Computed values

Crystal	Space group	Functional	Result
RbCrUO6	P21/c	r2SCAN+U shifted to the HSE06 gap	n(589 nm) at 7° from c 1.95; RI at 589 nm (along b) 1.99; refractive index at 589 nm nearly normal to the bc plane 2.05
C5H9N3O2	P21/c	r2SCAN+rVV10 shifted to the HSE06 gap	principal refractive index at 589 nm (26° from a) 1.51; RI at 589 nm (along b) 1.68; n(589 nm) at 30° from c 1.71
orthorhombic GaSr₂SbS₅	Cmc2₁	r2SCAN shifted to the HSE06 gap	refractive index na at 589 nm 2.90; RI at 589 nm (along b) 2.66; refractive index at 589 nm for light polarized along c 2.79
triclinic C₁₄H₂₀Cl₂N₄O₄	P-1	r2SCAN+rVV10 shifted to the HSE06 gap	n(589 nm) at 22° from c 1.51; principal refractive index at 589 nm (18° from a) 1.81; refractive index at 589 nm for light polarized at 28° to b 2.13
Sr2UNpS6	P21/c	r2SCAN+rVV10 shifted to the HSE06 gap	refractive index n for 589 nm light polarised normal to (001) 2.79; refractive index na at 589 nm 2.95; RI at 589 nm (along b) 3.00
C13H19F2NO5	P-1	r2SCAN+rVV10 shifted to the HSE06 gap	refractive index at 589 nm for light polarized at 45° to b 1.49; n(589 nm) at 45° from c 1.61; RI at 589 nm (other vibration direction at 45° to the c-axis) 1.78
tetragonal HgLa₂O₂S₂	P4₂/nmc	r2SCAN shifted to the HSE06 gap	index of refraction at 589 nm for light polarized perpendicular to the c-axis 2.60; refractive index at 589 nm for light polarized along c 2.57
orthorhombic PbZnKRb	Amm2	r2SCAN shifted to the HSE06 gap + spin-orbit coupling	refractive index na at 589 nm 3.79; RI at 589 nm (along b) 2.54; refractive index at 589 nm for light polarized along c 4.46
Rb5LiNiSi2O8	C2/c	r2SCAN+U shifted to the HSE06 gap	RI at 589 nm (along b) 1.60; n(589 nm) at 31° from c 1.61; principal refractive index at 589 nm (43° from a) 1.66
hexagonal HoO₃H₃	-	r2SCAN shifted to the HSE06 gap	index of refraction at 589 nm for light polarized perpendicular to the c-axis 1.74; refractive index at 589 nm for light polarized along c 1.77
CaYCuSe3	Cmcm	r2SCAN shifted to the HSE06 gap	refractive index na at 589 nm 2.86; RI at 589 nm (along b) 2.80; refractive index at 589 nm for light polarized along c 2.84
monoclinic ordered Ga₀.₁₂₅Al₀.₈₇₅N	Cm	r2SCAN shifted to the HSE06 gap	RI at 589 nm (along b) 2.04; refractive index n for 589 nm light polarised normal to (001) 2.04; refractive index na at 589 nm 2.08